Calculated properties

Compound & Space group & System & Theory & Calculated energy gap [eV] & expt. \\
\hline
Pd & - & (001) biaxial strain, ε = +0.75% & DFT-r2SCAN & 0.00 & unstrained Pd (Fm-3m): band gap = 0 eV (a metal, no gap) \\
GaP & - & - & PBE0@PBE & 2.86 & band gap = 2.27 eV \\
antifluorite K2O & - & - & WC & 1.96 & - \\
TiGa2 & I4/mmm & - & DFT-PBE & 0.00 & - \\
YNi2B2C & I4/mmm & (001) biaxial strain, ε = -3% & DFT-PBEsol & 0.00 & unstrained YNi2B2C (I4/mmm): band gap = 0 eV (a metal, no gap) \\
antifluorite Rb2Se & - & (001) in-plane biaxial strain of +2.4%, no out-of-plane cell relaxation & DFT-r2SCAN & 2.10 & - \\
K2S & Fm-3m & - & GLLB-SC & 6.08 & - \\
cubic diamond (C) & - & (001) biaxial strain, ε = -0.8% & SCC-DFTB (tight binding) & 6.89 & unstrained C (diamond, Fd-3m): band gap = 5.4 eV (300 K) \\